{"compound": "dissociation of an isolated AsF2Br molecule into AsF2 and Br⁻ upon capture of a free electron", "method": "CCSD(T)//ωB97X-D3(BJ)", "remark": "not checked against measurements", "0 K thermochemical limit for the reaction [eV]": -0.44}